Relaxed structures from a DFT study of Ga on Zr's site next to a vacancy of O in ZrO2 (P21/c); on the O site with 3 Zr at a mean 2.09 Å

They can include metastable forms, forms that only their symmetry keeps from distorting, and reference structures, such as a clean host or a free molecule. Many lattices were held, and may come from another functional. Learned potentials proposed many of the starting structures, and made any amorphous part.

A supercell with the defect (1 Ga, 95 O and 47 Zr atoms, charge +2, net moment 1 μB), relaxed in HSE06:
143
Lattice="-4.2917 -10.4497 -5.2508 4.2917 -10.4497 5.2508 -11.1685 5.2249 5.2802" pbc="T T T"
Zr -3.382 -10.228 -3.729
O -4.951 -9.09 -2.764
O -4.506 -11.776 -2.489
O -4.492 -6.544 -2.5
O -7.748 -9.498 -1.872
O -2.622 -14.778 -1.833
O -2.628 -9.543 -1.84
O -2.615 -4.324 -1.827
Zr -6.07 -10.664 -1.516
Zr -6.06 -5.443 -1.518
Zr -3.826 -13.279 -1.098
Zr -8.968 -8.053 -1.085
Zr -3.828 -8.052 -1.103
O -2.111 -17.45 -0.845
O -2.111 -12.177 -0.796
O -7.274 -12.135 -0.753
O -12.45 -6.94 -0.771
O -2.117 -6.921 -0.787
O -7.285 -6.893 -0.747
O -0.221 -19.726 -0.168
O -5.384 -14.418 -0.102
O -0.182 -14.394 -0.121
O -10.531 -9.174 -0.097
O -5.375 -9.176 -0.119
O -0.275 -9.155 -0.124
O -10.547 -3.95 -0.101
O -0.237 -3.968 -0.123
O -5.371 -3.947 -0.125
O -4.926 -11.724 0.141
O -10.104 -6.494 0.142
O -4.939 -6.491 0.131
O -3.045 -13.973 0.79
O -8.185 -8.756 0.783
O -3.043 -8.729 0.795
O -13.385 -3.489 0.817
O -8.188 -3.55 0.781
O -3.042 -3.486 0.773
Zr -1.346 -18.087 1.083
Zr -1.364 -12.859 1.1
Zr -6.502 -12.834 1.12
Zr -11.647 -7.622 1.118
Zr -6.5 -7.611 1.12
Zr -1.38 -7.558 1.097
Zr -11.663 -2.395 1.111
Zr -6.49 -2.411 1.109
Zr -1.344 -2.378 1.116
Zr 0.711 -10.183 1.423
Zr 0.902 -15.451 1.541
Zr -4.243 -10.225 1.528
Zr -4.268 -4.98 1.515
Zr 0.903 -5.003 1.531
Zr -4.254 0.213 1.534
Zr -4.25 -15.452 1.551
Zr -9.407 -10.207 1.558
Zr -9.409 -5.005 1.553
O -2.553 -16.619 1.833
O -2.499 -11.331 1.843
O -2.561 -6.093 1.835
O -7.707 -11.346 1.879
O -7.743 -6.193 1.94
O -12.845 -6.126 1.858
O -7.689 -0.932 1.874
O -2.553 -0.911 1.86
O -5.821 -14.337 2.522
O -0.654 -14.303 2.507
O -10.97 -9.095 2.535
O -5.79 -9.102 2.521
O -0.571 -9.06 2.54
O -10.975 -3.888 2.527
O -5.826 -3.884 2.509
O -0.663 -3.861 2.51
O -5.82 1.336 2.52
O -0.14 -11.736 2.735
O -5.379 -17.015 2.75
O -5.357 -11.792 2.76
O -10.507 -11.729 2.788
O -10.515 -6.567 2.785
O -5.365 -6.551 2.762
O -0.24 -6.526 2.755
O -10.515 -1.361 2.775
O -5.354 -1.341 2.767
O 1.967 -9.859 3.173
O -8.648 -14.795 3.442
O -3.469 -14.762 3.397
O -3.451 -9.538 3.416
O -8.63 -4.289 3.421
O -3.482 -4.29 3.4
O -8.619 0.887 3.447
O -8.596 -9.462 3.462
Zr -6.946 -15.901 3.746
Zr -12.075 -10.66 3.748
Zr -6.929 -10.689 3.733
Zr -12.11 -5.449 3.72
Zr -1.799 -5.404 3.726
Zr -1.787 -10.688 3.758
Zr -6.93 -5.43 3.76
Zr -12.079 -0.221 3.754
Zr -6.92 -0.227 3.762
Zr -4.644 -8.04 4.14
Zr -9.849 -13.292 4.15
Zr -4.69 -13.297 4.164
Zr 0.515 -13.254 4.153
Zr -9.829 -8.019 4.198
Zr 0.404 -7.953 4.218
Zr -9.831 -2.824 4.165
Zr -4.68 -2.821 4.168
Zr -9.845 2.375 4.199
O 2.205 -12.086 4.434
O -8.131 -12.16 4.472
O -2.981 -12.156 4.477
O -2.955 -6.926 4.476
O -8.142 -1.727 4.504
O -8.217 -6.746 4.73
O -1.107 -9.18 5.139
O -6.244 -3.952 5.132
O -6.255 -9.16 5.155
O -10.982 -11.734 5.405
O -5.794 -11.712 5.389
O -0.643 -11.723 5.376
O -10.975 -6.468 5.395
O -5.76 -6.516 5.386
O -0.615 -6.528 5.374
O -10.945 -1.28 5.411
O -5.798 -1.261 5.406
O -10.892 3.899 5.436
O 1.272 -8.815 5.929
O -3.92 -8.756 6.045
O -3.908 -3.524 6.049
O -9.065 1.695 6.045
O -9.049 -3.634 6.119
O -9.076 -8.618 6.164
Zr -7.238 -7.753 6.313
Zr -2.24 -7.623 6.389
Zr -7.343 -2.376 6.393
Zr -5.069 -10.272 6.815
Zr -5.144 -4.97 6.798
O -8.54 -11.31 7.092
O -3.464 -6.166 7.129
O -8.569 -0.912 7.121
O -6.596 -3.769 7.731
O -6.619 -9.124 7.792
O -6.602 -6.484 7.953
Ga -7.651 -5.537 9.27
